We ran r²SCAN on neutral interstitial N in Hf₄TiCN₄ (I4/m) (calculated in a cell of 30 atoms) and found that its density of states within about 0.4 eV of the Fermi level is 0.312 states/eV per atom.